Calculations on a bilayer of GaSe-type Ga2SeTe (Te-Ga-Ga-Se from the bottom) on ZrSe2 in AbC AccA stacking (sites labeled bottom to top, uppercase for anions and lowercase for cations, strained to the same lattice parameter) with HSE06 on r2SCAN+rVV10 geometries (remark: not checked against measurements) yield an E$_{VBM}$(Γ) − E$_{vac}$ (top side) of -5.655 eV, a VBM weight on layer 1 from the bottom of 0.00 %, a VBM weight on layer 2 from the bottom of 100 %, an energy of the conduction band bottom at M with the top-side vacuum level set to zero of -5.194 eV, a projected weight of the lowest-energy conduction band state on layer 1 from the bottom of 99 % and a projected weight of the lowest-energy conduction band state on layer 2 from the bottom of 1 %.
With HSE06 on r2SCAN+rVV10 geometries, we obtain for the van der Waals bilayer of monolayer H-MoTe$_{2}$ on polar monolayer Ga$_{2}$Te$_{3}$ in the α-In$_{2}$Se$_{3}$ structure (2×2 on √3×√3 cells, rotated by 30°, the polar layer strained to fit, the polar layer's dipole towards H-MoTe2, which lies on its fourfold side) (remark: not checked against measurements) a valence band maximum relative to the vacuum above (at 0.47 of the way from Γ to K in the supercell's folded zone) of -4.649 eV, a VBM weight on layer 1 from the bottom of 100 %, a VBM weight on layer 2 from the bottom of 0.00 %, a conduction-band minimum referenced to the vacuum level above the slab, at M (folded supercell BZ) of -3.937 eV, a projected weight of the lowest-energy conduction band state on layer 1 from the bottom of 97 % and a projected weight of the lowest-energy conduction band state on layer 2 from the bottom of 3 %.